Simulation summary

binary-encounter-Bethe (BEB) theory on Hartree-Fock orbitals with an ωB97M-V threshold gives gaseous In(Me-amd) (name: (N,N'-dimethylacetamidinato)indium) (remark: not checked against measurements) a σ_ion (total, electron impact, 50 eV) of 17.5 Å², a σ_ion (total, electron impact, 70 eV) of 18.5 Å², a σ_ion (total, electron impact, 100 eV) of 18.1 Å², a σ_ion (total, electron impact, 200 eV) of 14.6 Å², a σ_ion (total, electron impact, 500 eV) of 8.73 Å² and a σ_ion (total, electron impact, 1000 eV) of 5.35 Å².

vdW-DF2 gives OH adsorbed on bare TiN(100) (coverage 0.86 per nm², intact) (remark: the same calculation in r2SCAN+rVV10 missed its lab check) an adsorption energy (negative if bound) of -3.96 eV.